First-principles data

At the r²SCAN level, AlTa3S6 (space group P63/mcm) shows a states at the Fermi level of 0.030 per eV per atom.